[r2SCAN meta-GGA] InAlB2N4 (space group I-42m): elastic stiffness coefficient c33 = 465.1 GPa, elastic stiffness coefficient c44 = 159.8 GPa, Poisson's ratio (Voigt–Reuss–Hill average) = 0.251, estimated Vickers hardness (empirical correlation) = 22.09 GPa, longitudinal sound velocity vl (polycrystalline) = 9.344 km/s, transverse wave speed cT in a polycrystalline solid = 5.386 km/s
[r2SCAN meta-GGA] MgTiCuGa (space group Pmmm): transverse wave speed cT in a polycrystalline solid = 2.821 km/s, Debye temperature (elastic) = 377.0 K
[r2SCAN meta-GGA] AgSc4AlSe8 (space group P-42m), -2.4% uniaxial strain along [100]: average electron effective mass = 2.95 m_e
[r2SCAN meta-GGA] Ba2ZnB2O6 (space group R-3m): hole effective mass (harmonic mean over directions) = 1.365 m_e
[MACE-MPA-0 (machine-learned potential)] Lu4AuCu2Ga (space group R-3m): Hill shear modulus = 43.00 GPa, Hill-averaged Young's modulus = 109.2 GPa, elastic stiffness coefficient c11 = 136.2 GPa, elastic stiffness coefficient c12 = 49.89 GPa, elastic stiffness coefficient c13 = 48.00 GPa, elastic stiffness coefficient c33 = 145.7 GPa
[SevenNet-0 (machine-learned potential)] La2Hf2O5Se2 (space group I4/mmm), +0.75% biaxial strain in the (001) plane: strain energy = 0.996 meV per atom, mean in-plane stress σ∥ (positive = tensile) = 1.131 GPa
[DFT (PBEsol)] MgAu2GeSe4 (space group I-42m): V/N = 25.1 A^3/atom
[SCAN] B1 TiC: average DOS within approximately ±0.2 eV of the Fermi level = 0.128 states/eV per atom
[r2SCAN meta-GGA] MgTiRh4Zn2 (space group P4/mmm), P4/mmm order with 100% unlike pairs: V/N = 13.9 A^3/atom
[PBEsol+SOC] LaY3Ag2 (space group P4/mmm), +3.6% uniaxial strain along [110], other dimensions held: average DOS within approximately ±0.2 eV of the Fermi level = 1.156 states/eV per atom, strain energy = 8.754 meV per atom, uniaxial tensile stress (negative in compression) = 2.877 GPa
[HSE06 hybrid DFT] Ti2Si2MoC5 (space group P3m1), P3m1 order with 12% unlike pairs: theoretical band gap Eg = 0.00 eV
[r2SCAN meta-GGA] TiMn4Al (space group F-43m), -3% biaxial strain in the (111) plane: average DOS within approximately ±0.2 eV of the Fermi level = 1.111 states/eV per atom, strain energy = 26.13 meV per atom, mean in-plane stress σ∥ (positive = tensile) = -11.94 GPa
[rVV10] C6Al2Cl10N2S4 (space group P-1), at 0.5 GPa (remark: doubtful): average electron effective mass = 1.74 m_e
[HSE06 hybrid DFT] CoNiAl2 (space group P4/mmm): average DOS within approximately ±0.2 eV of the Fermi level = 0.229 states/eV per atom, mean carrier speed at the Fermi energy = 8.420 10⁵ m/s
[LAK] CeMg2Si2-type BaPd2As2, at 3 GPa (remark: doubtful: it includes the strain energy of another functional's geometry): ΔH relative to I4/mmm = -35.21 meV per atom
[DFT-LDA] Ru2CoAgAl6 (space group Amm2), at 20 GPa: average DOS within approximately ±0.2 eV of the Fermi level = 0.339 states/eV per atom
[DFT (PBEsol)] 2H-ScCuO2 (space group P63/mmc), +1.2% shear strain between [1-100] and [11-20]: strain energy = 0.422 meV per atom, shearing stress = 0.878 GPa
[LAK] Ni2RuTaO6 (space group R3) (remark: doubtful: it includes the strain energy of another functional's geometry): ΔEf = -1.93 eV per atom
[r2SCAN meta-GGA] FeCu12In3 (space group P4/mmm): net magnetization = 0.18 μ_B/atom
[GLLB-SC] Mg4SnTe4Se (space group Cm): hole effective mass (harmonic mean over directions) = 1.207 m_e
[DFT (PBEsol)] AlCrRh4Ga2 (space group P4/mmm), at 9 GPa: dilatation ΔV/V = -3.738 %
[HSE06 hybrid DFT] Ni7Co (space group R-3m), on the lattice of Fe7Co: average DOS within approximately ±0.2 eV of the Fermi level = 0.508 states/eV per atom, electron spin polarization in an energy window around EF = -57.92 %, maximum local spin moment = 2.171 μ_B
[optB86b-vdW] LiNbFeSn (space group F-43m), +0.5% biaxial strain in the (001) plane: V/N = 14.5 A^3/atom
[EAM (force field)] MoAu5 (space group P2/m): Hill shear modulus = 27.00 GPa, Hill-averaged Young's modulus = 76.62 GPa, Poisson's ratio (Voigt–Reuss–Hill average) = 0.419, longitudinal sound velocity vl (polycrystalline) = 3.326 km/s, transverse wave speed cT in a polycrystalline solid = 1.244 km/s, Debye temperature (elastic) = 163.0 K
[DFT (PBEsol)] NiTi (space group P-3), +1% uniaxial strain along [0001]: theoretical band gap Eg = 0.00 eV [measured: unstrained NiTi (austenite, Pm-3m): band gap = 0 eV (metallic, no gap)]
[r2SCAN meta-GGA] SrPt2B2 (space group Fddd): mass density = 10.27 g cm⁻³, average nearest-neighbor distance = 2.291 Å, lattice parameter a = 6.272 Å, b = 10.07 Å, unit cell dimension c = 10.23 Å, ⟨d⟩ from the Pt site to its 4 NNs = 2.159 Å
[r2SCAN meta-GGA] KIn3Sb2Te2 (space group P-4m2): V/N = 39.7 A^3/atom
[DFT (PBEsol)] Ga8Pb (space group I4/mmm): ΔEf = 0.05 eV per atom
[HISS+SOC] C10H8Br2F2N2Pd (space group P-1): theoretical Eg (direct) = 4.370 eV
[SevenNet-l3i5 (machine-learned potential)] Au7Cu2 (space group P-31m): V/N = 16.9 A^3/atom
[DFT-LDA] InBi (space group Fm-3m): average DOS within approximately ±0.2 eV of the Fermi level = 0.659 states/eV per atom, mean carrier speed at the Fermi energy = 10.90 10⁵ m/s
[HSE06 hybrid DFT] Pb4HgS5 (space group I4): theoretical Eg (direct) = 1.557 eV, hole effective mass (harmonic mean over directions) = 0.339 m_e